DFT results

## HfI3 (#162), neutral V_{Hf}, I-rich limit, 24-atom supercell
vdW-DF3-opt1 results
remark: doubtful: it includes the strain energy of another functional's geometry
defect formation energy: -4.41 eV

## TaWMo2N4 (#164), neutral V_{Ta}, 32-atom cell, μi = μi(pure element)
LDA results
remark: doubtful: it includes the strain energy of another functional's geometry
defect formation energy: 1.58 eV